Simulation summary

DFT (PBEsol) predicts that a (001) slab of BiGdO4 in P2_1/c (3.9 Å thick film) has an average nearest-neighbor distance of 2.079 Å, a separation of the film's two opposite outermost atomic planes of 3.256 Å and a shortest interatomic distance d_min of 2.000 Å.